DFT results

Q: What does r²SCAN give for Ti4BN2 in Cmcm?
A: The density ρ is 4.98 g cm⁻³, the formation energy ΔE$_{cp}$ relative to the most competing phases is 26 meV per atom, the cohesion energy is 6.37 eV/atom and the total DOS at the Fermi energy is 0.36 per eV per atom.

Task: estimate the r²SCAN result for Cs3YF6 in I4/mmm.
Answer: density ρ 3.95 g cm⁻³, formation energy ΔE$_{cp}$ relative to the most competing phases 82 meV per atom and cohesion energy 4.64 eV/atom

Q: What does r²SCAN give for half-Heusler SnPtMn in No. 216?
A: The density ρ is 10.25 g cm⁻³, the formation energy ΔE$_{cp}$ relative to the most competing phases is -17 meV per atom and the cohesion energy is 4.61 eV/atom.

Q: What does r²SCAN give for RuPbF$_{6}$ in No. 2?
A: The density ρ is 5.66 g cm⁻³, the formation energy ΔE$_{cp}$ relative to the most competing phases is 14 meV per atom and the cohesion energy is 4.02 eV/atom.

Q: What does r²SCAN give for V$_{3}$Ta$_{2}$B$_{6}$ in No. 65?
A: The density ρ is 9.18 g cm⁻³, the formation energy ΔE$_{cp}$ relative to the most competing phases is 51 meV per atom, the cohesion energy is 6.93 eV/atom and the total DOS at the Fermi energy is 0.33 per eV per atom.

Task: estimate the r²SCAN result for Ga$_{3}$Mn$_{5}$Ge$_{2}$ in No. 63.
Answer: density ρ 6.84 g cm⁻³, formation energy ΔE$_{cp}$ relative to the most competing phases 86 meV per atom, cohesion energy 3.36 eV/atom and total DOS at the Fermi energy 0.63 per eV per atom

Task: estimate the r²SCAN result for SrK$_{2}$F$_{4}$ in No. 55.
Answer: density ρ 3.04 g cm⁻³, formation energy ΔE$_{cp}$ relative to the most competing phases 42 meV per atom and cohesion energy 4.45 eV/atom

Q: What does r²SCAN give for CuZr$_{3}$N in No. 63?
A: The density ρ is 7.04 g cm⁻³, the cohesion energy is 6.10 eV/atom and the total DOS at the Fermi energy is 0.663 per eV per atom.

Task: estimate the r²SCAN result for Al$_{2}$TaTi$_{3}$C$_{2}$ in No. 156.
Answer: density ρ 6.00 g cm⁻³, formation energy ΔE$_{cp}$ relative to the most competing phases 2 meV per atom, cohesion energy 6.32 eV/atom and total DOS at the Fermi energy 0.34 per eV per atom

Q: What does r²SCAN give for N$_3$PbY$_4$ in P6$_3$/mmc?
A: The density ρ is 7.03 g cm⁻³, the formation energy ΔE$_{cp}$ relative to the most competing phases is 17 meV per atom, the cohesion energy is 5.83 eV/atom and the total DOS at the Fermi energy is 0.16 per eV per atom.

Task: estimate the r²SCAN result for MnNi$_{2}$Te$_{3}$ in No. 11.
Answer: density ρ 6.58 g cm⁻³, formation energy ΔE$_{cp}$ relative to the most competing phases 47 meV per atom, cohesion energy 3.51 eV/atom and total DOS at the Fermi energy 0.64 per eV per atom

Q: What does r2SCAN+U give for CoCs$_{2}$SiO$_{4}$ in No. 36?
A: The density ρ is 4.66 g cm⁻³ and the formation energy ΔE$_{cp}$ relative to the most competing phases is -28 meV per atom.

Task: estimate the r2SCAN+rVV10 result for Ga$_{2}$SiTe in No. 122.
Answer: density ρ 4.81 g cm⁻³, formation energy ΔE$_{cp}$ relative to the most competing phases 28 meV per atom and cohesion energy 3.53 eV/atom

Task: estimate the r²SCAN result for Ni$_{2}$Fe$_{5}$ in No. 12.
Answer: density ρ 8.18 g cm⁻³, formation energy ΔE$_{cp}$ relative to the most competing phases 40 meV per atom, cohesion energy 4.69 eV/atom and total DOS at the Fermi energy 0.81 per eV per atom

Task: estimate the r²SCAN result for ScGd$_{3}$O$_{6}$ in No. 206.
Answer: density ρ 6.91 g cm⁻³, formation energy ΔE$_{cp}$ relative to the most competing phases 42 meV per atom and cohesion energy 7.03 eV/atom

Q: What does r²SCAN give for layered LiRhO2 in R-3m?
A: The density ρ is 6.27 g cm⁻³, the formation energy ΔE$_{cp}$ relative to the most competing phases is -15 meV per atom and the cohesion energy is 4.60 eV/atom.

Task: estimate the r2SCAN+rVV10 result for CaGeTe$_{2}$ in No. 166.
Answer: density ρ 5.19 g cm⁻³, formation energy ΔE$_{cp}$ relative to the most competing phases 101 meV per atom and cohesion energy 3.72 eV/atom

Task: estimate the r²SCAN result for SnFeRh$_{2}$ in No. 139.
Answer: density ρ 10.57 g cm⁻³, formation energy ΔE$_{cp}$ relative to the most competing phases -22 meV per atom, cohesion energy 5.09 eV/atom and total DOS at the Fermi energy 0.26 per eV per atom

Q: What does r²SCAN give for AlTi$_{2}$B$_{6}$ in No. 191?
A: The density ρ is 4.07 g cm⁻³, the formation energy ΔE$_{cp}$ relative to the most competing phases is 41 meV per atom, the cohesion energy is 6.29 eV/atom and the total DOS at the Fermi energy is 0.16 per eV per atom.

Q: What does r²SCAN give for Ti$_{3}$GeC$_{2}$ in No. 194 (without spin polarization)?
A: The density ρ is 5.42 g cm⁻³, the cohesion energy is 6.48 eV/atom and the total DOS at the Fermi energy is 0.325 per eV per atom.
Experimentally, Ti3GeC2 (312 MAX phase, P63/mmc) has a density of 5.6 g/cm³.

Task: estimate the r2SCAN+rVV10 result for SrBa$_{2}$SeO$_{6}$ in No. 225.
Answer: density ρ 6.14 g cm⁻³, formation energy ΔE$_{cp}$ relative to the most competing phases -61 meV per atom and cohesion energy 5.02 eV/atom

Task: estimate the r²SCAN result for alpha-manganese telluride in No. 194.
Answer: density ρ 6.19 g cm⁻³, formation energy ΔE$_{cp}$ relative to the most competing phases 48 meV per atom and cohesion energy 3.31 eV/atom
Experimentally, it has a density of 6 g/cm³ (hexagonal, 298 K) and a cohesive energy of 585 kJ/mol (heats of formation).

Q: What does r²SCAN give for TiCoNi2 in Amm2?
A: The density ρ is 8.13 g cm⁻³, the formation energy ΔE$_{cp}$ relative to the most competing phases is 33 meV per atom, the cohesion energy is 5.02 eV/atom and the total DOS at the Fermi energy is 0.40 per eV per atom.

Q: What does r²SCAN give for AlSiCN in Pmc21?
A: The density ρ is 3.24 g cm⁻³, the formation energy ΔE$_{cp}$ relative to the most competing phases is 34 meV per atom and the cohesion energy is 6.10 eV/atom.